First-principles data

Formula  System  Theory  Remark  Energy of mixing from Al2TeSe and Al2SSe as such sheets [meV/atom]
Al₆Te₂SSe₃  2D form  PBE+D3(BJ)  doubtful: it includes the strain energy of another functional's geometry  -10.94